DFT results

Within HSE06 (relaxed in HSE06), substitutional F on the O site in amorphous In-Zn-O (In:Zn = 1:5) (O site originally coordinated by four Zn atoms at 1.94, 1.94, 2.03 and 2.14 Å) (remark: a learned potential made the glass; not checked against measurements; one site in one model) is found to have a Fermi level, counted upwards from the conduction band minimum, at which the ion takes two electrons and parts into a neutral O vacancy and a distant ion (charge +1) of 0.74 eV. Within DFT-HSE06, a substitutional indium impurity at the gallium site paired with a missing gallium atom (In_{Ga}–v_{Ga}) in wurtzite gallium nitride (charge -1, spin 1, about Cs symmetry, nucleus: Ga with 4 N at 1.85 to 1.98 Å, 3.3 Å from the atom with the most spin, mean of 2 alike) (remark: the isotropic part lacks core polarization) is found to have an isotropic hyperfine parameter a(⁶⁹Ga) of -7.13 MHz and a Ga-69 dipolar hyperfine constant A_dip (A∥ = A_iso + 2A_dip) of 0.33 MHz. A Ga atom (bonded to 4 O; 2.50 Å from the defect) at interstitial H (charge -1; as a hydroxyl; nearest metals Ga at 2.5 Å, Ga at 2.6 Å, In at 2.9 Å, In at 3.1 Å and Ga at 3.3 Å) in amorphous In-Ga-O with In:Ga = 1:2 was studied in DFT-r2SCAN (remark: not checked against measurements; a learned potential made the glass; it may ionize in a larger cell; metals trap two of the electrons, and in HSE06 such forms are almost never as stable as charge +1; without the cell's charged background, about 0.2 eV higher per unit of positive charge; with the core hole its sign may differ), where its initial-state contribution to the Ga 1s binding energy shift from the average over Ga atoms in the defect-free film equals 0.23 eV and its Ga 1s binding energy shift in the initial-state approximation, relative to the same atom without the defect equals 0.27 eV. Ga vacancy point defect near the junction of GaN(0001) and Al0.25Ga0.75N lattice-coherent with it in the plane (3.5 Å deep in Al0.25Ga0.75N, from interface 2 (N-polar (000-1) GaN against Al0.25Ga0.75N), 4-fold N coordinated) was studied in TASK (remark: one site in one model; the defect moves or rebonds away from this site; includes a wider rearrangement of the stack; a broken-symmetry spin state; the same calculation in HSE06 missed its lab check), where its disproportionation energy U_eff for 2 D^q → D^(q+1) + D^(q−1), q = +2 equals -0.89 eV and its disproportionation energy U_eff for 2 D^q → D^(q+1) + D^(q−1), q = +1 equals 0.41 eV. Within LAK with a full core hole on r2SCAN geometries, an O atom (neighbours Zn at 2.05 Å (which has 4 O), In at 2.19 Å (5 O), In at 2.22 Å (6 O), In at 2.30 Å (5 O), Zn at 2.33 Å (5 O)) in amorphous In-Zn-O with In:Zn = 1:2 (sample 1, generated by quenching, no defect introduced, smeared by 1 eV, energy axis anchored to the peak position measured for ZnO) (remark: not checked against measurements; a learned potential made the glass) is found to have a cross section at the 1st of 3 maxima in the O K-edge NEXAFS spectrum of 1.14 Mb, a maximum cross-section σ_max of O K-edge absorption peak 2 of 3 of 0.66 Mb and a σ_abs at the 3rd of 3 O K-edge peaks of 0.59 Mb. A substitutional lanthanum impurity at the zirconium site paired with a missing oxygen atom (La_{Zr}–v_{O}) in HZO (Pc, #7) (polar orthorhombic phase, Hf and Zr in alternate (001) planes, charge +1, on the O site with 2 Zr at 2.04 to 2.16 Å and 1 Hf at 2.13 Å, atom: Zr with 7 O at 2.00 to 2.89 Å, 2.4 Å from the defect) was studied in PBEsol ΔSCF on r2SCAN geometries (remark: such values missed their lab check, which had only other elements), where its Zr 3d core-electron binding energy shift (ΔCEBE) relative to the pristine lattice equals 0.16 eV. The reaction O-SiHMe2* + H2O → O-SiMe2(OH)* + H2 (co-reactant's ligand exchange; following O-H* + SiH2Me2 → O-SiHMe2* + H2; the grafted Si is bonded to one O of the surface) on α-cristobalite SiO2(101) at a hydroxyl coverage of 4.9 nm⁻² (one OH per silanol Si) (simulation cell of area 1.63 nm²) was studied in transition-state theory on RPBE//r2SCAN+rVV10 (remark: r2SCAN+rVV10 missed its lab check on barriers), where its common logarithm of the rate coefficient in s⁻¹ for reaction from the adsorbed state at T = 300 °C equals -3.3. Within DFT-HSE06, a substitutional strontium impurity at the hafnium site paired with a lithium interstitial (Sr_{Hf}–Li_{i}) in monoclinic hafnium oxide (charge 0, spin 1/2, about C1 symmetry, nucleus: Hf with 7 O at 1.96 to 2.26 Å, 2.26 Å from the atom with the most spin) (remark: this charge is never the stable one; the isotropic part lacks core polarization) is found to have an A_iso(¹⁷⁷Hf) of -19.6 MHz and a ¹⁷⁷Hf anisotropic hyperfine parameter b (A∥ = a + 2b) of -0.88 MHz. Within HISS, an O vacancy near the interface of SiO2 on polar Al0.25Ga0.75N surfaces (1.0 Å into the amorphous SiO2 from interface 1, the metal face, (0001), of Al0.25Ga0.75N against SiO2, at a site bonded to 1 Al + 1 Si, Fermi level at the VBM of Al0.25Ga0.75N, against O2 molecules) (remark: one site in one model; includes a wider rearrangement of the stack; not checked against measurements) is found to have a formation energy, charge state +2 of 0.62 eV. Within optB88-vdW//rev-vdW-DF2, Hf(HCl)Cp(NH) adsorbed on Hf/N-terminated HfN(100) (remark: the same calculation in rev-vdW-DF2 missed its lab check; some starts fell apart, so it may be short-lived) is found to have a ΔEf (vs. Hf(s), CH4(g), HCl(g), NH3(g), H2(g)) of 3.09 eV. A substitutional molybdenum impurity at the iridium site (Mo_{Ir}) in IrAl (Pm-3m, #221) was studied in PBEsol on r2SCAN geometries (remark: not checked against measurements; may not be converged with the cell's size), where its heat of solution of molybdenum (references: bulk Mo and bulk Ir) equals 1.10 eV. Within harmonic transition-state theory on optB88-vdW//rev-vdW-DF2, the reaction Ni(CO)4* → Ni(CO)3* + CO* on Ni/Si-terminated NiSi(111) precovered with 2.6 N(CH3)2 per nm² (1.16 nm² cell) (remark: the same calculation in rev-vdW-DF2 missed its lab check on clean surfaces' barriers; the layer rearranges into a higher form than its reference, and a lower one may exist; may be too fast, as any rise to the separated fragments isn't counted) is found to have a log10 of the rate constant of the forward reaction in s⁻¹ at 200 °C of 6.0, a log10 of the rate constant of the forward reaction in s⁻¹ at 300 °C of 6.6 and a log10 of the rate constant of the forward reaction in s⁻¹ at 400 °C of 7.1. An oxygen divacancy (v_{O}–v_{O}) in rutile germanium dioxide (P42/mnm, #136) (charge +1, spin 1/2, about C2h symmetry, nucleus: O with 3 Ge at 1.85 to 1.95 Å, 3.14 Å from the atom with the most spin, mean of 4 alike) was studied in PBEsol on HSE06 geometries, where its isotropic part of the ¹⁷O hyperfine tensor equals -12.7 MHz, its ¹⁷O anisotropic HFCC A_aniso (A∥ = A_iso + 2A_aniso) equals -1.83 MHz, its ¹⁷O nuclear quadrupole coupling e²Qq/h equals 7.08 MHz and its net spin within the atom's Voronoi cell equals 0.016 electrons. Within rev-vdW-DF2, an ordered monolayer of the carboxylic acid C5H10O2 (R-COOH → RCOO* + ½ H2, R = butyl) on bare WC(0001), ending in W (molecular coverage 4.55 nm⁻², 1 per periodic cell) (remark: this kind of calculation missed its lab check; such changes were mostly too negative; a carboxylate has bent over, and binds through its carbon too) is found to have a Φ_coated − Φ_uncoated of -0.72 eV. A C atom (bonded to O and Mo, and to N of the surface; C-O 1.29 Å, C-Mo 2.20 Å, C-surface N 1.44 Å) of intact adsorbed Mo(CO)6 on bare (10-10) face of AlN (surface concentration Γ = 1.08 nm⁻²) was studied in r2SCAN ΔSCF on r2SCAN+rVV10 geometries (remark: not checked against measurements; a bond of the surface opens), where its initial-state part of the C 1s shift (relative to C bonded to O and Mo in gaseous hexacarbonylmolybdenum) equals -0.30 eV. Within RPBE on r2SCAN+rVV10 geometries, (0001)-oriented wurtzite Al0.75Y0.25N between shorted (111)-oriented nickel electrodes (tFE = 8 cation layers, ordered alloy (minority-cation zigzag chains), Ni (fcc) strained to the FE, abrupt interfaces, single domain) (remark: not checked against measurements) is found to have an internal electric field along the film normal (positive along the polarization) of 2.2 MV/cm. the gas-phase conversion of Ti(OH)3Cl to Ti(OH)4 via protonolysis by H2O with release of HCl was studied in transition-state theory with Eckart tunneling on ωB97M-V//ωB97X-D3(BJ) (remark: this method missed its lab check on rates), where its log₁₀ of the second-order rate constant (cm³ molecule⁻¹ s⁻¹) in the infinite-pressure limit at 100 °C equals -17.1, its log₁₀ of the second-order rate constant (cm³ molecule⁻¹ s⁻¹) in the infinite-pressure limit at 200 °C equals -16.4, its log₁₀ of the second-order rate constant (cm³ molecule⁻¹ s⁻¹) in the infinite-pressure limit at 300 °C equals -15.9 and its log₁₀ of the second-order rate constant (cm³ molecule⁻¹ s⁻¹) in the infinite-pressure limit at 400 °C equals -15.5. Within r2SCAN+rVV10, a gain peak (mostly the O-H stretch of weakly hydrogen-bonded OH bonded to Ge and Hf) in the infrared difference spectrum (after less before, reacting groups only, field normal to the surface, 20 cm-1 line width) of the step O-H* + HfCl4 → O-HfCl3* + HCl on Ge(100)-(2×1), with one OH and one H on each dimer, and every OH on the same side of the row (1.3 nm² cell) (remark: not checked against measurements; the product may have lower forms) is found to have an increase in infrared intensity per cell (equivalent single line of the same height) of 23 km/mol. A suspended (111)-oriented film, 0.68 nm in thickness, of ScAl (Pm-3m, #221) (7 atomic layers, Al-terminated on both sides, T = 300 K, transport along [1-21]) was studied in DFT-r2SCAN (remark: not checked against measurements), where its ballistic conductance per width G/W at -0.2 eV relative to the Fermi level equals 3.77 G₀/nm, its ballistic conductance per width G/W at -0.1 eV relative to the Fermi level equals 2.31 G₀/nm, its ballistic conductance per width G/W at +0.1 eV relative to the Fermi level equals 3.34 G₀/nm and its ballistic conductance per width G/W at +0.2 eV relative to the Fermi level equals 2.60 G₀/nm. Sn guest atoms at the symmetric (10-13)[1-210] tilt boundary of hcp Ru (Ru-site substitution, solute areal density 2.25 nm⁻²) was studied in PBEsol + Landauer transport (remark: the same calculation in r2SCAN missed its lab check on pure metals' clean boundaries; may not be converged), where its additional specific resistance due to the solute equals 0.206 fΩ m², its area-normalized resistance equals 0.526 fΩ m², its mean electron reflection probability equals 47.9 % and its G/A (Landauer) equals 0.9107 ×10¹⁵ S/m². Within rev-vdW-DF2, the band of the O-H stretch of hydrogen-bonded OH bonded to two Al and Ru (one mode per cell) at the reacting site after the step Ru(dmbd)(CO)3 → Ru(dmbd)(CO)2* + CO (dmbd = 2,3-dimethylbutadiene) on hydroxylated (0001) surface of α-Al2O3 at a bridging OH coverage of 15.3 nm⁻² (simulation cell of 1.4 nm²) (remark: the product may have lower forms) is found to have a bond length averaged over the stretching bonds of 0.996 Å. An O atom (neighbours Ga at 1.83 Å (which has 4 O), Ga at 2.00 Å (4 O), In at 2.22 Å (6 O); 5.35 Å from the defect) at an O vacancy holding one H (charge 0; as H on metal; the missing O was bonded to 1 Ga and 3 Zn; nearest metals Zn at 1.5 Å, Ga at 2.0 Å, Zn at 2.5 Å, Ga at 3.1 Å and Zn at 3.1 Å) in In-Ga-Zn oxide (amorphous, 1:3:6 metal atomic ratio) was studied in LAK on r2SCAN geometries (remark: a learned potential made the glass; this form is never the stable one in HSE06), where its atomic s spin population ρs in the PAW sphere equals 0.004 electrons and its on-site p spin magnetisation within the PAW radius equals 0.053 electrons. Within r2SCAN+rVV10, a short-circuited metal-ferroelectric-metal capacitor with (001)-oriented Pca21 Hf0.5Zr0.5O2 and TiC(110) electrodes (8 cation planes thick, ordered alloy, rock-salt TiC strained to fit the film, single domain, polarization counted from cubic fluorite) (remark: this method missed its lab check; an electrode reconstructed; an interface reacted; includes any change in the interface's bonding) is found to have an electron barrier with polarization pointing away from the electrode minus that with it pointing toward the electrode of 0.53 eV and an effective screening length of the electrodes of 0.050 Å. Within DFT-r2SCAN, wurtzite-type ZnO containing Zr at 4.17% of cation sites and charge-balancing cation vacancies at 4.17% of cation sites (no applied stress, one SQS realization with cell contents Zn44Zr2O48, uniformly poled (one domain)) (remark: not checked against measurements) is found to have an elastic stiffness coefficient c11 (Voigt notation) of 184 GPa, an elastic stiffness coefficient c12 (Voigt notation) of 112 GPa, an elastic stiffness coefficient c13 (Voigt notation) of 98 GPa, an elastic stiffness coefficient c33 (Voigt notation) of 162 GPa and an elastic stiffness coefficient c44 (Voigt notation) of 35 GPa. interstitial H in amorphous In-Sc-O with an In/Sc atomic ratio of 5/1 was studied in DFT-HSE06 (remark: a learned potential made the glass; not checked against measurements; the RPA puts such levels lower in energy), where its site-to-site spread (1σ) in the (+1/-1) defect level with only the hydride included in charge state -1 equals 0.17 eV. Within BEEF-vdW on rescaled rev-vdW-DF2 geometries, a layer of atomic N on the Si-terminated NbSi2(10-12) surface (9.8 N atoms/nm²) (remark: the same calculation in rev-vdW-DF2 missed its lab check on pure metals; the layer reconstructs the surface, and other reconstructions may be lower) is found to have an average N adsorption energy referenced to gaseous NH3 less 3/2 H2, negative if exothermic of 0.13 eV. Within DD-PBE0 + transition-state theory with r2SCAN prefactors, an O vacancy in amorphous Ga-Zn oxide (Ga:Zn = 1:5) (150-atom sample no. 6) (remark: a learned potential made the glass; not checked against measurements; corrected for the glass's own relaxation) is found to have a log10 of the defect diffusivity in cm²/s, charge +2, 100 °C of -21.9, a log10 of the defect diffusivity in cm²/s, charge +2, 200 °C of -17.1, a log10 of the defect diffusivity in cm²/s, charge +2, 300 °C of -13.9 and a log10 of the defect diffusivity in cm²/s, charge +2, 400 °C of -11.8. A substitutional manganese impurity at the silicon site (Mn_{Si}) in 4H-silicon carbide (4H, Si(k) site, charge state -2, 5 unpaired electrons) was studied in PBEsol (partly with r2SCAN force constants) + T-matrix (remark: not checked against measurements; the defect's scattering is probably a little low; a charged defect's resonance can depend on the cell's size; leaves out scattering by the defect's spin or reorientation), where its lowest resonant phonon-scattering frequency, sharp or broad, from the scattering phase shifts equals 5.4 THz. diffusion of the interstitial C in bulk fluorite CoSi2 was studied in DFT-PBEsol (remark: not checked against measurements; the defect's lowest form includes an antisite, and might come apart; some host atoms leave their sites in the lowest form), where its migration energy equals 1.54 eV. A substitutional technetium impurity at the zirconium site (Tc_{Zr}) in monoclinic zirconia (net magnetization 2 μB (q = -3), 1 μB (q = -4), metastable geometry for q = -3) was studied in DFT-HSE06 (remark: one charge is never the lowest (negative U); one vibration describes it poorly; the host also self-traps holes; such values missed their lab check), where its photoluminescence linewidth at 0 K for recombination of a valence-band hole with the defect in charge state -4 equals 0.40 eV. polar orthorhombic Hf0.5Zr0.5O2 (space group Pca2_1) with 6.25% of the cations replaced by Sc and 6.25% by P (zero external stress, one Hf14Zr14Sc2P2O64 SQS supercell, one domain, index 1 for the long axis and 3 for the polar axis, pointing along P relative to fluorite) was studied in r2SCAN+rVV10 (remark: linear only in small strains; functionals disagree widely), where its frozen-ion piezoelectric constant e33 equals 0.52 C m⁻² and its internal-strain contribution to the piezoelectric constant e33 equals -1.07 C m⁻². Within HSE06 (relaxed in HSE06), the O-site F dopant in amorphous InGaZnO (In/Ga/Zn = 1/4/1) (averaged across sites, EF at the CBM, relative to half the F2 and half the O2 energies) (remark: a learned potential made the glass; not checked against measurements) is found to have a formation energy of the defect in the +1 charge state of -0.41 eV.